fluorine in-diffusion at the stepped Mo(321) surface, 1.8 F atoms/nm², from its most stable site up to 2.15 Å deep to that 2.15 to 4.3 Å deep | rev-vdW-DF2 (remark: not checked against measurements; a host atom moved far off its site) | effective barrier for the overall process, ZPE not included 0.84 eV | change in the energy barrier on including zero-point energy 0.01 eV | pre-exponential factor at 300 °C 2.8e+12 s⁻¹
Fe adatom on a free-standing 1H-MoTe$_2$ monolayer with a V_Te2 column vacancy (top and bottom Te of the same column missing) | rev-vdW-DF2 on r2SCAN+rVV10 geometries (remark: not checked against measurements; leaving the opening costs more) | penetration barrier through the sheet from the landing site 0.70 eV
amorphous In-Ga-Zn-O (In:Ga:Zn = 2:1:1), In atom (bonded to 6 O at 2.10 to 2.32 Å), defect-free, quenched sample 6 | LAK on r2SCAN geometries (remark: such values missed their lab check, which had only other elements; a learned potential made the glass) | ¹¹⁵In nuclear quadrupole coupling constant (C_Q) 158 MHz
SiOCH model surface of methylated a-SiO$_2$ (2.8 Si-CH$_3$/nm², 1.4 OH/nm²), reaction O-H* + CoCp2 → O-Co(C5H5)* + CpH (CoCp2 = bis(cyclopentadienyl)cobalt) at a full inhibitor layer of acetic acid (bound by AcOH + OH* → C2H3O2* + H2O; 0.7 per nm²), 1.45 nm² cell, gas at 10 Pa | transition-state theory on HSE06-D3(BJ)//r2SCAN+rVV10 (remark: not checked against measurements; its electronic state is in doubt; one patch of a glass that a learned potential made; the slab may have a lower form; with estimated vibrations) | k$_B$ T² d ln k$_{des}$/dT for the gaseous product at 250 °C 0.81 eV | log10(k$_{des}$/s⁻¹) of the gaseous product at 250 °C 11.4
amorphous InGaZnO4 (cooled at 3 K/ps), O atom (bonded to 2 In and 1 Zn; 2.96 Å from the defect) at an O vacancy (charge +2; the missing O was bonded to 1 In and 2 Ga; nearest metals Ga at 2.4 Å, Zn at 2.7 Å, Ga at 2.7 Å, In at 2.8 Å and Zn at 2.8 Å) | r²SCAN (remark: not checked against measurements; a learned potential made the glass; without the cell's charged background, about 0.2 eV higher per unit of positive charge; with the core hole its sign may differ) | initial-state O 1s core-level binding energy shift relative to the O average in the defect-free film 0.30 eV | change in the atom's initial-state O 1s binding energy on introducing the defect 0.17 eV
amorphous In-Ga-Zn-O (In:Ga:Zn = 5:1:6), In atom (bonded to 5 O and 1 H; to 6 O without the defect; 1.89 Å from the defect) at an O vacancy holding one H (charge +1; as H on metal; the missing O was bonded to 1 In, 1 Ga and 2 Zn; nearest metals Zn at 1.9 Å, In at 2.0 Å, Ga at 2.9 Å, Zn at 3.5 Å and Zn at 3.6 Å) | r²SCAN (remark: not checked against measurements; a learned potential made the glass; includes a lasting rearrangement of the glass; without the cell's charged background, about 0.2 eV higher per unit of positive charge; with the core hole its sign may differ) | initial-state In 1s core-level binding energy shift relative to the In average in the defect-free film 0.42 eV | change in the atom's initial-state In 1s binding energy on introducing the defect 0.50 eV
the gas-phase reaction TiCp2(OtBu)2 → TiCp2(OtBu) + OtBu | a collision-limit estimate on ωB97M(2)//PBE0-D3(BJ) (remark: not checked against measurements) | log10 of an upper bound on the high-pressure rate constant in s⁻¹ at 200 °C -10.6 | log10 of an upper bound on the high-pressure rate constant in s⁻¹ at 300 °C -5.2 | log10 of an upper bound on the high-pressure rate constant in s⁻¹ at 400 °C -1.3
diamond cubic Si in Fd$\bar{3}$m, substitutional boron impurity neighboring manganese in an interstitial position, charge 0, spin 2, about Cs symmetry, nucleus: Si with 4 Si at 2.35 to 2.42 Å and 1 Mn at 2.81 Å, 2.81 Å from the atom with the most spin, mean of 2 alike | DD-PBE0 on HSE06 geometries (remark: the isotropic part lacks core polarization) | isotropic part of the ²⁹Si hyperfine tensor -4.61 MHz | ²⁹Si anisotropic HFCC A$_{aniso}$ (A∥ = A$_{iso}$ + 2A_aniso) 0.28 MHz